DFT results

GGA-PBEsol predicts that orthorhombic titanium(III) phosphate (space group #63) (+0.5% biaxial strain in the (010) plane) has a maximum first-shell bond length around oxygen of 1.581 angstrom and a strain perpendicular to the (010) plane of -0.439 %.

r2SCAN meta-GGA predicts that orthorhombic barium peroxide (space group #62) (at 4.5 GPa) has a maximum first-shell bond length around oxygen of 1.461 angstrom and a volume strain εV of -5.580 %.

GGA-PBEsol predicts that monoclinic lead sulfite (space group #11) (+2.25% biaxial strain in the (010) plane) has a maximum first-shell bond length around oxygen of 1.549 angstrom and a strain perpendicular to the (010) plane of -1.517 %.

GGA-PBE gives ZrTi3O8 (space group C222) (+0.8% biaxial strain in the (010) plane) a maximum first-shell bond length around oxygen of 2.118 angstrom and a strain perpendicular to the (010) plane of -1.115 %.

r2SCAN+rVV10 predicts that α-Hg2MoO4 (space group C2/c) (+2.4% uniaxial strain along [001]) has a maximum first-shell bond length around oxygen of 1.904 angstrom and an average lateral strain of -0.868 %.

GGA-PBEsol gives MgZnSn2O6 (space group Pm) (+1% uniaxial strain along [010]) a maximum first-shell bond length around oxygen of 2.284 angstrom and an average lateral strain of -0.412 %.

GGA-PBE gives monoclinic KHAs2O6 (space group #14) (+2.4% biaxial strain in the (100) plane) a maximum first-shell bond length around oxygen of 1.947 angstrom and a strain perpendicular to the (100) plane of -2.171 %.

GGA-PBE gives Zn2As2O7 (space group C2/m) (+0.5% biaxial strain in the (100) plane) a maximum first-shell bond length around oxygen of 1.746 angstrom and a strain perpendicular to the (100) plane of -0.522 %.

GGA-PBEsol predicts that NbTi5O12 (space group C2/m) (-0.8% biaxial strain in the (001) plane) has a maximum first-shell bond length around oxygen of 1.993 angstrom and a strain perpendicular to the (001) plane of 0.566 %.

GGA-PBE gives GeZr2O6 (space group C2) (+1% uniaxial strain along [001]) a maximum first-shell bond length around oxygen of 1.968 angstrom.

PBE+D3(BJ) predicts that orthorhombic Sn3MgO4 (space group #38) has a maximum first-shell bond length around oxygen of 2.246 angstrom.

DFT-LDA predicts that KNO3 phase IV (space group Pnma) has a maximum first-shell bond length around oxygen of 1.253 angstrom.

GGA-PBE predicts that orthorhombic tungsten trioxide (space group #63) has a maximum first-shell bond length around oxygen of 1.911 angstrom.

GGA-PBE gives monoclinic hafnium titanate (space group #7) (+2.4% uniaxial strain along [010]) (remark: doubtful: the result may have an error that comes from the set-up or the analysis) a maximum first-shell bond length around oxygen of 2.188 angstrom.

GGA-PBEsol predicts that orthorhombic ZrWO5 (space group #31) (+2.4% biaxial strain in the (010) plane) has a maximum first-shell bond length around oxygen of 2.098 angstrom and a strain perpendicular to the (010) plane of -1.231 %.

GGA-PBEsol predicts that InCu7O4 (space group P2/m) (at 8 GPa) (remark: doubtful) has a maximum first-shell bond length around oxygen of 1.859 angstrom and a volume strain εV of -11.61 %.

GGA-PBE gives orthorhombic NbZr2O6 (space group #71) (-2.4% biaxial strain in the (001) plane) a maximum first-shell bond length around oxygen of 2.531 angstrom and a strain perpendicular to the (001) plane of 2.334 %.

r2SCAN meta-GGA predicts that orthorhombic Sr2Mn2O5 (space group #55) (-1.5% biaxial strain in the (010) plane) (remark: not the ground state) has a maximum first-shell bond length around oxygen of 2.018 angstrom and a strain perpendicular to the (010) plane of 1.367 %.

GGA-PBEsol gives monoclinic Ti2TaNbO8 (space group #6) (+2.4% biaxial strain in the (100) plane) a maximum first-shell bond length around oxygen of 2.123 angstrom and a strain perpendicular to the (100) plane of -3.156 %.

GGA-PBE gives orthorhombic IrMoO5 (space group #38) (+3% biaxial strain in the (001) plane) a maximum first-shell bond length around oxygen of 2.065 angstrom and a strain perpendicular to the (001) plane of -1.099 %.

GGA-PBE predicts that monoclinic HfO2 (space group P21/c) (-3% uniaxial strain along [010]) has a maximum first-shell bond length around oxygen of 2.280 angstrom and an average lateral strain of 1.119 %.

GGA-PBE predicts that monoclinic Hf2S3O (space group #4) (-1.2% biaxial strain in the (001) plane) has a maximum first-shell bond length around oxygen of 2.108 angstrom and a strain perpendicular to the (001) plane of 0.958 %.

GGA-PBE gives orthorhombic Ca2ZnO3 (space group #71) a maximum first-shell bond length around oxygen of 2.425 angstrom.

GGA-PBE predicts that orthorhombic Al2SiO5 (space group #58) (-1.5% biaxial strain in the (001) plane) has a maximum first-shell bond length around oxygen of 1.845 angstrom and a strain perpendicular to the (001) plane of 0.886 %.